Simulation summary

compound, system, theory, remark, result
"clean, distorted cubic TaN(100) surface", "surface Ta atom (bonded to 5 N, and to Br of the adsorbate; 0.5 Å below the adsorbate-free surface's top heavy atom; one of 2 alike) beside reacted Br2 (split into 2 × Br (on Ta)), coverage 0.65 per nm²", PBEsol ΔSCF on r2SCAN+rVV10 geometries, "its lab check passed, but had no case like this; the thin slab distorts; the surface is metastable, as it has a lower form; the slab is probably too thin, so it may be 0.4 eV off; its calibration, in a metal, may not carry over; other products may be lower", "core-level Ta 4f7/2 binding energy (from the Fermi level, calibrated to one measured line) 23.80 eV"
"dried amorphous SiO2 surface with strained, exposed Si and a free OH density of 1.4 nm⁻²", "Ta atom (bonded to 5 N, and to O of the surface) of intact adsorbed Ta(NMe2)5, coverage 0.69 per nm²", PBEsol ΔSCF on r2SCAN+rVV10 geometries, "its lab check passed, but had no case like this; one small patch, and a learned potential made the glass; the surface is metastable, as it has a lower form; its calibration, in a metal, may not carry over; at best metastable, as a reacted form is lower; less sure for a transition metal in a compound", "core-level Ta 4f7/2 binding energy (from the vacuum level of the adsorbate-free surface, calibrated to one measured line) 30.78 eV"